First-principles data

Compound & Symmetry & Case & Theory & Remark & Result \\
\hline
CCHC(C)CHCCHC* dissociation into CHCCHC(C)CHC* and C* on Ru(10-11) & - & - & RPBE//rev-vdW-DF2 & not checked against measurements & energy change of the surface reaction, each species adsorbed on its own -0.08 eV \\
amorphous InGaZnO4 & - & O atom (bonded to 1 In and 3 Ga; 2.93 Å from the defect) at an O vacancy holding one H (charge -1; as H on metal; the missing O was bonded to 2 In, 1 Ga and 1 Zn; nearest metals Zn at 1.6 Å, Ga at 2.2 Å, In at 2.4 Å, Ga at 3.1 Å and In at 3.3 Å) & HSE06 on r2SCAN geometries & such values missed their lab check; a learned potential made the glass; metals trap two of the electrons, and in HSE06 such forms are almost never as stable as charge +1; the sign means little, as η is near 1 & ¹⁷O NMR quadrupolar coupling parameter C_Q 3.09 MHz \\
amorphous gallium zinc oxide with an atomic Ga:Zn ratio of 1:5 & - & O atom (neighbours Zn at 1.96 Å (which has 4 O), Zn at 1.98 Å (4 O), Zn at 1.99 Å (3 O), Zn at 2.09 Å (4 O); 3.19 Å from the defect) at an O vacancy holding one H (charge 0; as H on metal; the missing O was bonded to 5 Zn; nearest metals Zn at 2.0 Å, Zn at 2.2 Å, Zn at 2.2 Å, Zn at 2.4 Å and Zn at 2.4 Å) & r²SCAN & a learned potential made the glass; it may ionize in a larger cell; this form is never the stable one in HSE06 & s-channel spin population in the atom's projector augmented-wave sphere 0.005 electrons; p-orbital spin population in the atom's PAW sphere 0.026 electrons \\
thermal atomic layer deposition of Mo on Mo(110) from Mo(CH$_2$CHCHCH$_2$)$_3$ and CH$_3$CH$_2$OH, with Mo(CH$_2$CHCHCH$_2$)$_3$ dosed first & - & doses: 10 Pa for 2 s then 100 Pa for 10 s, with 5 s purges & a mean-field microkinetic model on RPBE//rev-vdW-DF2 (worse than guessing on published processes) & this model missed its lab check; the precursor already loosens a ligand as it lands; the model has no sink for the precursor's carbon, so any that stays limits growth; no growth of Mo, with solid C favoured; that may be false, as this functional puts deposition too far uphill & net Mo atom uptake per ALD cycle at 200 °C 0.00 atoms/nm²; net Mo atom uptake per ALD cycle at 300 °C 0.00 atoms/nm²; net Mo atom uptake per ALD cycle at 400 °C 0.00 atoms/nm² \\
4H-SiC & - & As–N defect pair (As$_\text{Si}$–N$_\text{i}$), 4H polytype, charge +1, spin 1/2, on the quasi-cubic site of Si, about C1 symmetry, nucleus: As with 4 C at 1.84 to 1.92 Å, part of the defect, 1.84 Å from the atom with the most spin & DD-PBE0 on HSE06 geometries & - & ⁷⁵As nuclear quadrupole coupling constant -39.1 MHz; integrated spin magnetization in the atom's Voronoi volume 0.001 electrons \\
Cu & Fm-3m & Ta_Cu + H_i defect complex, supercell of 108 sites, pair distance 4.05 Å, 1 shared host neighbour, H with 6 neighbouring Cu & r²SCAN & not checked against measurements & binding energy (positive for attraction) 0.035 eV \\
an O vacancy near the interface of amorphous HfO2 on amorphous SiO2 & - & 0.8 Å into the amorphous SiO2 from interface 1, total charge +2, reaction: H in the O vacancy + H on a nearby anion → the vacancy + H2 & HISS & one path at one site in one model; an end point may not be fully relaxed; may include a change elsewhere in the stack; the path dips below its start; the reactants have a lower arrangement; the products have a lower arrangement; not checked against measurements & total-energy change from initial to final state -0.71 eV \\
gaseous germane (GeH4) & - & Ge atom (bonded to 4 H), free gas-phase molecule & r2SCAN+rVV10 & - & r(Ge-H) 1.52 Å \\
reaction Al(CH3)(Cp)* → Al(CH3)* + (Cp)* on Al-terminated γ-TiAl(110) & - & - & harmonic transition-state theory on RPBE//rev-vdW-DF2 & - & log10 k$_f$(200 °C) in s⁻¹ 10.2; log10 k$_f$(300 °C) in s⁻¹ 10.7; log10 k$_f$(400 °C) in s⁻¹ 11.0; log₁₀(k_−1/s⁻¹), reverse step, per site with θ = 1 for each reacting adsorbate, T = 300 °C 6.1 \\
gas-phase reaction HfCl3(NSi2H6) → HfCl3 + NSi2H6 & - & NSi2H6: disilylamido & ωB97M(2)//PBE0-D3(BJ) & not checked against measurements & BDE at 298 K 489.5 kJ mol⁻¹ \\
amorphous HfO$_2$ film surface with an areal OH density of 6.7/nm² & - & reaction O-H* + HfCl4 → O-HfCl3* + HCl at a full inhibitor layer of acetylacetone (enol) (bound by Hacac + OH* → C5H7O2* + H2O; 3.3 per nm²), surface cell area 1.19 nm², p = 10 Pa & transition-state theory on r2SCAN+rVV10 & not checked against measurements; from a constrained structure, not a true saddle; one patch of a glass that a learned potential made; the top may be a constrained point on the way into the layer; with estimated vibrations & log10 of the site-normalized net reaction rate in s⁻¹ at 150 °C, with competing channels neglected -3.1; log10 of the site-normalized net reaction rate in s⁻¹ at 250 °C, with competing channels neglected -2.9; log10 of the site-normalized net reaction rate in s⁻¹ at 350 °C, with competing channels neglected -2.6 \\
bare CoSi2(111), ending in a Si-Co-Si trilayer & - & O atom (bonded to 3 Si of the surface) of reacted O3 (split into 2 × O (on Si) and O (on Co and Si)), coverage 0.91 per nm² & r2SCAN on r2SCAN+rVV10 geometries & other products may be lower & Q$_{Bader}$ of O (ground state) -1.72 e; O Bader charge (core-hole state, incl. hole charge) -1.07 e; gain in QTAIM electron population of the adsorbate due to the core hole (exaggerates the charge transfer) 0.37 \\
beta-Si$_3$N$_4$ & - & C–Ge defect pair (CSi–GeSi), charge -2, atom: C with 3 N at 1.48 to 1.51 Å and 1 Si at 1.94 Å, part of the defect & r²SCAN & - & QTAIM atomic charge of C in the ground state 0.53 e \\
N diffusing along the Σ7 (321) grain boundary with symmetric tilt about [-111] in face-centred cubic Rh & - & - & r²SCAN & this method missed its lab check & segregation energy relative to the most stable site in bulk Rh (negative = favourable) -0.94 eV \\
α-cristobalite SiO2(101) with 4.9 single silanols per nm² & - & O atom (in C4H10AlO4; bonded to H and O) of the adsorbed product of the step O-AlMe(OiPr)* + O3 → O-AlMe(OCMe2-OOOH)* (earlier: AlMe2(OiPr) monomer binds at O-H and loses Me as CH4), coverage 0.61 per nm² & HSE06 ΔSCF on r2SCAN+rVV10 geometries & not checked against measurements; the product may have lower forms; less sure, as electrons probably drifted into a level that the hole pulls down & O 1s BE shift (reference: O attached to O in O$_3$ vapor) -2.46 eV \\
silicon (100) surface, 2×1 dimer reconstruction, with one hydrogen atom on each dimer atom & - & reaction Si-H* + Mo(NMe2)4 → Si-Mo(NMe2)3* + HNMe2 (Mo(NMe2)4 = tetrakis(dimethylamido)molybdenum), 1.18 nm² supercell & r2SCAN+rVV10 & - & lower bound on the magnitude of the imaginary vibrational frequency at the transition state 888 1/cm; ZPE(TS) − ZPE(separated reactants) -0.01 eV \\
amorphous In-Zn oxide (In:Zn = 1:2) & - & Zn atom (bonded to 4 O at 1.91 to 2.08 Å) (the higher in coupling of 2 such), defect-free, quenched sample 2 & r²SCAN & such values missed their lab check; a learned potential made the glass & ⁶⁷Zn quadrupole coupling constant (C_Q) 22.4 MHz; asymmetry parameter η of the electric field gradient tensor 0.49 \\
gas-phase dissociative electron attachment e⁻ + MgCl(OSiMe3) → MgCl⁻ + OSiMe3 & - & - & r2SCAN-D4//ωB97X-D3(BJ) & not checked against measurements & 0 K thermochemical threshold energy 3.30 eV \\
reaction Ni(Me-amd)2(g) + 2 Al(CH3)3(g) → Ni(s) + 2 Al(Me-amd)(CH3)2(g) + 1/3 C2H2(g) + 4/3 CH4(g) & - & Me-amd: N,N'-dimethylacetamidinate & optB88-vdW//rev-vdW-DF2 & this method missed its lab check, putting depositions too far uphill & electronic reaction energy ΔE$_r$ -3.79 eV; Gibbs free energy of reaction at 200 °C and 1 bar partial pressure of each gas -3.97 eV; Gibbs free energy of reaction at 300 °C and 1 bar partial pressure of each gas -4.01 eV; Gibbs free energy of reaction at 400 °C and 1 bar partial pressure of each gas -4.06 eV \\
a free-standing (100) film of 8 cation layers cut from tetragonal (P42/nmc) ZrO2 & - & indexed on a 3.6 × 3.6 × 5.2 Å cell, with 1 HCl taken up on each face per 37 Å² cell & one-shot HSE06 on r2SCAN+rVV10 orbitals and geometries & not checked against measurements & surface energy (mean of both faces, relative to the crystal and free HCl at 0 K) 0.46 J/m²; energy with respect to the bulk monoclinic (P21/c) phase and isolated HCl at 0 K 230.2 meV per cation; parent bulk phase energy with the monoclinic (P21/c) bulk set to zero 96.6 meV per cation \\
ZrO$_2$ (polar orthorhombic, No. 29) doped with Lu and Nb on 3.12% and 3.12% of the cation sites respectively & - & fully relaxed Zr$_{30}$LuNbO$_{64}$ supercell, one special quasi-random structure & GGA-PBEsol & not checked against measurements & a-axis lattice constant 5.258 Å; b 5.051 Å; c-axis lattice constant 5.072 Å \\
amorphous 2:1:2 indium-gallium-zinc oxide & - & O atom (bonded to 1 In, 1 Ga and 1 Zn; 3.47 Å from the defect) at an O vacancy (charge +2; the missing O was bonded to 2 In, 1 Ga and 1 Zn; nearest metals Zn at 2.0 Å, Ga at 2.4 Å, In at 2.4 Å, In at 2.4 Å and Zn at 3.2 Å) & HSE06 on r2SCAN geometries & such values missed their lab check; a learned potential made the glass; includes a lasting rearrangement of the glass & ¹⁷O NMR quadrupolar coupling parameter C_Q 4.81 MHz \\
amorphous In-Zn oxide (In:Zn = 1:5) & - & O atom (bonded to 4 Zn; 3.44 Å from the defect) at interstitial H (charge -1; as H on metal; nearest metals Zn at 1.7 Å, Zn at 1.9 Å, Zn at 2.3 Å, Zn at 2.6 Å and Zn at 3.1 Å) & LAK on r2SCAN geometries & such values missed their lab check; a learned potential made the glass; usually not the lowest form at this charge & ¹⁷O NMR quadrupolar coupling parameter C_Q -1.85 MHz \\
LaSi$_2$ & I4$_1$/amd & La–vacancy pair on the Si sublattice & r²SCAN & not checked against measurements; uses lower magnetic states in which it wasn't relaxed & pressure derivative of the migration enthalpy, ∂H$_m$/∂p, for hops along c 10.3 Å^3; ν* (Vineyard), ∥ c 86 THz; unstable-mode frequency (magnitude) at the saddle point for diffusion along [001] 2.9 THz \\